Simulation summary

## W(NtBu)2(NMe2)2 adsorbed on hydroxylated α-Al2O3(0001), with 15.3 bridging OH per nm², undissociated, 0.73 molecules/nm²
rev-vdW-DF2//r²SCAN+rVV10 results
remark: not checked against measurements
adsorption energy (negative if bound): -0.90 eV

## adsorbed Al(C2H5)3 on Al/Sc-terminated Al3Sc(111)
rev-vdW-DF2 results
remark: this method missed its lab check
adsorption energy (negative if bound): -1.43 eV
formation energy (against Al(s), CH4(g) and H2(g)): 2.98 eV

## trimethyl(pyrrolidino)silane adsorbed on Ru(0001), with a full layer of H in fcc hollows, undissociated, 0.99 molecules/nm²
rev-vdW-DF2 results
remark: not checked against measurements
adsorption energy (negative if bound): -0.71 eV

## InCl3 adsorbate on a substrate-free MoS2 monolayer, undissociated, 0.72 molecules/nm²
r²SCAN+rVV10 results
remark: not checked against measurements; counts from the monomer, though the vapour can be largely dimers
adsorption energy (negative if bound): -0.79 eV

## H2O adsorbate on a fluorinated m-ZrO2(-111) slab, 18.0 F atoms/nm², undissociated, 0.75 molecules/nm²
rev-vdW-DF2//r²SCAN+rVV10 results
remark: not checked against measurements; the surface is metastable, as it has a lower form; a bond of the surface opens
adsorption energy (negative if bound): -0.95 eV

## SiH2Cl2 on the 2×1 reconstructed Si(100) surface terminated by one Cl per dimer atom, undissociated, 0.85 molecules/nm²
HSE06-D3//r²SCAN+rVV10 results
remark: not checked against measurements
adsorption energy (negative if bound): -0.31 eV

## C2H2 on the Sc/Si-terminated ScSi(010) surface (c < a < b setting)
r²SCAN+rVV10//rev-vdW-DF2 results
remark: the same calculation in rev-vdW-DF2 missed its lab check; the program warned about an electronic state
adsorption energy (negative if bound): -2.21 eV
formation energy (against CH4(g) and H2(g)): 2.70 eV

## SiCl4–TiSi2(131) adsorption system (Strukturbericht C54 substrate, Si/Ti termination, Miller indices in the a < b < c setting)
RPBE//rev-vdW-DF2 results
remark: the same calculation in rev-vdW-DF2 missed its lab check
adsorption energy (negative if bound): 0.18 eV
formation energy (against HCl(g), SiH4(g) and H2(g)): -2.57 eV

## AlMe3 adsorbed on Mo(110), with half a layer of O in threefold hollows (2×1), undissociated, 0.89 molecules/nm²
r²SCAN+rVV10 results
remark: not checked against measurements; counts from the monomer, though the vapour can be largely dimers; at best metastable, as a reacted form is lower in r2SCAN+rVV10
adsorption energy (negative if bound): -1.51 eV

## cyclo-C(CH2)CHCHCHCH adsorbed on Rh(211)
r²SCAN+rVV10//rev-vdW-DF2 results
remark: the same calculation in rev-vdW-DF2 missed its lab check; the slab's lower magnetic state isn't used
adsorption energy (negative if bound): -4.19 eV
formation energy (against CH4(g) and H2(g)): 4.64 eV

## AlH3(N(CH3)3)* on Al-terminated Al3Ti(110)
rev-vdW-DF2 results
remark: this method missed its lab check
adsorption energy (negative if bound): -1.46 eV
formation energy (against Al(s), CH4(g), NH3(g) and H2(g)): 1.15 eV

## CHF3 adsorbed on the fluorinated wurtzite ZnO(10-10) surface with a surface F density of 11.9 nm⁻², undissociated, 0.75 molecules/nm²
HSE06-D3//r²SCAN+rVV10 results
remark: not checked against measurements; the surface is metastable, as it has a lower form
adsorption energy (negative if bound): -0.26 eV

## atomic O adsorbed on fluorinated MgO(111), with 13.1 bridging F per nm², surface concentration 1.09E14 cm-2
ωB97M-V//r²SCAN+rVV10 results
remark: not checked against measurements; a bond of the surface opens
adsorption energy (negative if bound): -0.45 eV
adsorption energy (against half a free O2 molecule): 2.23 eV

## hexafluoroacetylacetone (enol) adsorbed on bare monoclinic WO3(001), undissociated, 0.92 molecules/nm²
rev-vdW-DF2//r²SCAN+rVV10 results
remark: not checked against measurements
adsorption energy (negative if bound): -0.74 eV

## InMe3 adsorbed on aminated monoclinic HfO2(001), with 3.8 bridging NH2 and 3.8 bridging OH per nm², undissociated, 0.95 molecules/nm²
rev-vdW-DF2//r²SCAN+rVV10 results
remark: not checked against measurements; the surface is metastable, as it has a lower form
adsorption energy (negative if bound): -0.87 eV

## single-atom I adsorbate on the Ni(111) facet
optB88-vdW//rev-vdW-DF2 results
remark: the same calculation in rev-vdW-DF2 missed its lab check
adsorption energy (negative if bound): -3.14 eV
formation energy (against HI(g) and H2(g)): -2.06 eV

## CF3COOH adsorbed on dried amorphous SiO2, with strained, exposed Si and 1.4 free OH per nm², coverage 0.69 per nm², intact
ωB97M-V//r²SCAN+rVV10 results
remark: the same calculation in r2SCAN+rVV10 missed its lab check; one small patch, and a learned potential made the glass; the surface is metastable, as it has a lower form; at best metastable, as a reacted form is lower in r2SCAN+rVV10
adsorption energy (negative if bound): -0.95 eV

## MoI3 adsorbed on tetragonal MoSi2(110) with mixed Mo/Si termination
rev-vdW-DF2 results
remark: this method missed its lab check
adsorption energy (negative if bound): -5.82 eV
formation energy (against Mo(s), HI(g) and H2(g)): -4.94 eV

## SiH4 on W(110)
rev-vdW-DF2 results
remark: this method missed its lab check
adsorption energy (negative if bound): -2.69 eV

## EtCOOH adsorbed on diamond(100)-(2×1), with one H on each dimer atom, undissociated, 0.99 molecules/nm²
r²SCAN+rVV10 results
remark: not checked against measurements
adsorption energy (negative if bound): -0.38 eV

## Al(EtCp)(CH3)2 adsorbed on Al/Co-terminated CoAl(110)
r²SCAN+rVV10//rev-vdW-DF2 results
remark: the same calculation in rev-vdW-DF2 missed its lab check; some starts fell apart, so it may be short-lived; the slab's lower magnetic state isn't used
adsorption energy (negative if bound): -3.18 eV
formation energy (against Al(s), CH4(g) and H2(g)): 6.03 eV

## BCl3 on the 2×1 reconstructed Ge(100) surface terminated by one H per dimer atom, undissociated, 0.78 molecules/nm²
ωB97M-V//r²SCAN+rVV10 results
remark: not checked against measurements
adsorption energy (negative if bound): -0.24 eV

## TiCl4 adsorbed on GaAs(110), with one OH on each top Ga and one H on each top As, coverage 0.74 per nm², intact
ωB97M-V//r²SCAN+rVV10 results
remark: not checked against measurements; the surface is metastable, as it has a lower form; at best metastable, as a reacted form is lower in r2SCAN+rVV10
adsorption energy (negative if bound): -1.18 eV

## Ni(EtCp)2 adsorbed on Ni-terminated δ-Ni2Si(100) (axes b < a < c)
r²SCAN+rVV10//rev-vdW-DF2 results
remark: the same calculation in rev-vdW-DF2 missed its lab check
adsorption energy (negative if bound): -2.01 eV
formation energy (against Ni(s), CH4(g) and H2(g)): 14.61 eV